Calculated properties

c-Si, Ti interstitial (Ti_i), charge +1, spin 3/2, about Td symmetry, nucleus: Si with 4 Si at 2.36 Å, 6.1 Å from the atom with the most spin, mean of 24 alike by PBEsol on HSE06 geometries (remark: the isotropic part lacks core polarization) -> A_iso(²⁹Si) -1.84 MHz, anisotropic ²⁹Si hyperfine constant b (A∥ = a + 2b) -0.27 MHz